crystal, space group, system, functional, mean density of states in a window of roughly ±0.2 eV centred on EF [states/eV per atom]
ordered W0.6Mo0.4Ge0.4Si1.6(001) surface, "C2/m, monoclinic", slab thickness = 11.4 Å, DFT-LDA, 0.504
BaZn2Sb2, "P-3m1, trigonal", -, r2SCAN meta-GGA, 0.036
CaMg3(10-11) surface, "P63/mmc, hexagonal", slab thickness = 11.8 Å, HSE06 hybrid DFT, 0.539
SrNi2Si2N(100) surface, "I4/mmm, tetragonal", slab thickness = 3.8 Å, DFT (PBEsol), 0.549
HfCoAl2(001) surface, "Cmcm, orthorhombic", slab thickness = 16.5 Å, DFT (PBEsol), 0.452
Mg4Au3Ga, "P4/mmm, tetragonal", -, PBEsol+D3(BJ), 0.288
CsCo2P2, I4/mmm, "(100) surface, 3.6 Å film", DFT (PBEsol), 1.128
CaAg2ZnF8, C2/m, "(010) surface, 10.3 Å film", DFT-LDA, 0.550